{"compound": "HZO (HfZrO4)", "space_group": "Pc", "system": "Mg dopant on a Hf site complexed with a Sc dopant on a Hf site, defect with net charge -1 in the polar orthorhombic polymorph, (001) planes occupied alternately by hafnium and zirconium", "method": "r²SCAN", "O Bader charge (one atom, 2.9 Å from the defect center) [e]": -1.32, "⟨q_Bader⟩ over 2 O atoms at 3.0 Å from the defect centre [e]": -1.38, "O Bader charge (one atom, 3.1 Å from the defect center) [e]": -1.33, "O Bader charge (one atom, 3.8 Å from the defect center) [e]": -1.37, "⟨q_Bader⟩ over 2 O atoms at 4.0 Å from the defect centre [e]": -1.35, "O Bader charge (one atom, 4.1 Å from the defect center) [e]": -1.33}
{"compound": "In-Ga-Zn oxide (amorphous, 10:1:1 metal atomic ratio)", "system": "O atom (neighbours In at 2.16 Å (which has 4 O), In at 2.31 Å (6 O), In at 2.33 Å (5 O), In at 2.59 Å (5 O), In at 2.62 Å (5 O); 2.99 Å from the defect) at an O vacancy (charge +1; the missing O was bonded to 3 In; nearest metals In at 2.2 Å, In at 2.3 Å, In at 2.8 Å, Zn at 3.6 Å and In at 3.7 Å)", "method": "r²SCAN", "remark": "not checked against measurements; a learned potential made the glass; it may ionize in a larger cell; this form is never the stable one in HSE06", "isotropic ¹⁷O hyperfine constant a_iso [MHz]": -77.0, "smallest-magnitude ¹⁷O A-tensor principal component [MHz]": -62.0, "principal ¹⁷O HFCC (middle in magnitude) [MHz]": -62.0, "principal value of A(¹⁷O) with the largest magnitude [MHz]": -108}
{"compound": "Ru", "space_group": "Fm-3m", "system": "in tension along [211], other stresses relaxed", "method": "r²SCAN", "remark": "past the first instability in r2SCAN", "true stress σ at a tensile strain of 7.5% [GPa]": 30.4, "true stress σ at a tensile strain of 10% [GPa]": 37.2, "true stress σ at a tensile strain of 12.5% [GPa]": 42.2, "true stress σ at a tensile strain of 15% [GPa]": 45.6, "true stress σ at a tensile strain of 17.5% [GPa]": 47.4, "true stress σ at a tensile strain of 19% [GPa]": 47.6}
{"compound": "Ca,Nb-codoped polar orthorhombic HfO2 (Pca2₁) with 3.12% Ca and 6.25% Nb on the cation sites", "system": "unstressed, a single quasi-random Hf29Nb2CaO64 supercell, uniform P reversal in which polar and spacer layers trade places", "method": "r2SCAN+rVV10", "remark": "not checked against measurements; another path to the same state is lower", "energy barrier to polarisation reversal, ΔEb [meV per formula unit]": 83.1}
{"compound": "a-HfO2/a-InGaZnO4 stack", "system": "O atom (bonded to 4 Hf at 2.11 to 2.36 Å; 2.7 Å from the defect's centre; 3.4 Å into the amorphous HfO2 from the interface) at an O vacancy (charge +2; 1.9 Å into the amorphous HfO2 from the interface) in a stack", "method": "r2SCAN ΔSCF on HSE06 geometries", "remark": "atoms' shifts narrowly missed their lab check; one small model of the interface; includes a wider rearrangement of the stack; atoms move off their sites; the defect has rebonded away from its first site", "oxygen 1s binding energy minus its average over the interior of the amorphous HfO2 lacking the defect [eV]": 0.14}
{"compound": "HF-induced splitting of Zr(OH)3-OZr(OH)3 (ZrO2 model cluster) at its Zr–O bond under aqueous conditions", "system": "with 4 extra explicit water molecules and 1 M etchant, route where the new group first attaches to the metal", "method": "PBE0-D3(BJ)/SMD//B3LYP-D4", "remark": "this method missed its lab check; the metal has fewer neighbors than in many solids, so may react far more easily than its film; the metal may hold too few waters; ωB97M-V's barriers on metals are below measured ones; forms with a further bridge, which can be much lower, were left out", "ΔG‡ at 25 °C (maximum rise in G from the reactants or any prior minimum) [kJ/mol]": 47.1, "log10 of the Eyring rate constant per bond (s⁻¹) at 25 °C and 1 M etchant": 4.5}
{"compound": "Ni on Mo's site beside an adatom of H in free-standing monolayer 2H-MoS2", "method": "rev-vdW-DF2", "preferred charge state when the Fermi level lies at the middle of the band gap [e]": 0.00}
{"compound": "I adsorbed on clean Au(100), coverage 3.0 nm⁻²", "system": "removal of one surface atom as Au(g), 1.34 nm² slab cell", "method": "r2SCAN+rVV10", "remark": "not checked against measurements; an upper bound", "energy of removal at the most favourable site found, using surface ligands where any are needed [eV]": 3.85}
{"compound": "As on Ga's site with added H near the interface of Al2O3 on As-terminated In0.5Ga0.5As(001)", "system": "distance from interface 1 5.5 Å, within In0.5Ga0.5As, upper (001) face ending in As and adjoining Al2O3", "method": "r²SCAN", "remark": "one site in one model; not checked against measurements", "binding energy with respect to atomic H (positive = exothermic binding), q = 0 → 0 [eV]": 1.71}
{"compound": "S adsorbed on clean Rh(100), coverage 13.9 nm⁻²", "system": "1.15 nm² slab cell", "method": "r2SCAN+rVV10", "remark": "a rebuilt layer, which a real surface needn't reach; its electronic state is in doubt; r2SCAN+rVV10's magnetism here may be an artefact", "mean atoms-in-molecules (AIM) charge by Bader partitioning for added S with Rh coordination number 4 [e]": -0.31, "mean length of the S-Rh bonds formed by added S with Rh coordination number 4 [Å]": 2.291}
{"compound": "elementary step Co(CH2CHCH2)(CO)3* → Co(CH2CHCH)(CO)3* + H* on the Si-terminated (111) surface of CoSi2 at a preadsorbed Si coverage of 16.1 nm⁻²", "system": "slab cell with a surface area of 1.49 nm²", "method": "harmonic transition-state theory on optB88-vdW//rev-vdW-DF2", "remark": "the same calculation in rev-vdW-DF2 missed its lab check on clean surfaces' barriers; the barrier may be too low, as DFT didn't follow the whole path; may be too fast, as any rise to the separated fragments isn't counted", "log10 of the forward rate coefficient in s⁻¹ at 200 °C": 7.2, "log10 of the forward rate coefficient in s⁻¹ at 300 °C": 8.3, "log10 of the forward rate coefficient in s⁻¹ at 400 °C": 9.0, "log10 of the reactive sticking coefficient at 300 °C": -1.2}
{"compound": "bilayer of H-WSTe (S-W-Te from the bottom) sliding from AbA BcB to AbA CaC stacking", "system": "bottom-up stacking notation, uppercase anions", "method": "DFT-LDA", "remark": "not checked against measurements; rough, as the gap is nearly or fully closed", "change in the electrostatic potential jump, upper minus lower vacuum [mV]": 136.4, "2D ferroelectric polarization (half the magnitude of the out-of-plane dipole change per area on switching) [pC/m]": 0.604, "sliding barrier out of AbA BcB stacking [meV per unit cell]": 32.22, "sliding barrier per area (out of AbA BcB stacking) [meV/Å²]": 3.417, "interlayer slip barrier from AbA CaC stacking [meV per unit cell]": 9.90, "peak interlayer shear stress (out of AbA BcB stacking) [MPa]": 825}
{"compound": "AlH(CH2CHCH2)* dissociation to AlH* + CH2CHCH2* on Ni2Al3(10-11)-Al", "method": "harmonic transition-state theory on RPBE//rev-vdW-DF2", "remark": "the saddle has no imaginary mode on a rigid slab; the barrier may be too low, as DFT didn't follow the whole path; the barrier may be far too high, as the path may not begin at the reactant's lowest pose", "log10 of the forward rate coefficient in s⁻¹ at 200 °C": 7.1, "log10 of the forward rate coefficient in s⁻¹ at 300 °C": 8.4, "log10 of the forward rate coefficient in s⁻¹ at 400 °C": 9.2, "log10 of the reverse rate coefficient in s⁻¹ per surface site at 300 °C, for unit coverages of the reacting species": 5.0}
{"compound": "gadolinium-doped wurtzite GaN (33.3% of cation sites)", "system": "(0001) film, εxx = εyy = +2%, single SQS cell (Ga32Gd16N48)", "method": "r2SCAN+rVV10", "average in-plane stress (positive = tensile, negative = compressive) [GPa]": 4.5}
{"compound": "O vacancy near the interface of SiO2 on the polar faces of Al0.25Ga0.75N", "system": "N-face (000-1) Al0.25Ga0.75N/a-SiO2 interface 2, site 5.8 Å into the SiO2, bonded to 2 Si", "method": "r²SCAN", "remark": "one site in one model; a metastable level in HSE06; a nearby site is lower; a lower state of another sort isn't counted; not converged with the cell's size; the same calculation in HSE06 missed its lab check", "defect transition level (+2/+1) above EV of Al0.25Ga0.75N [eV]": 0.66}
{"compound": "B on Si's site with added H near the interface of Si4O5N2 on Si(001)", "system": "1.1 Å into the Si from interface 1", "method": "HSE", "remark": "one site in one model; includes a wider rearrangement of the stack; not checked against measurements", "binding energy with respect to atomic H (positive = exothermic binding), q = +1 → +1 [eV]": 0.40}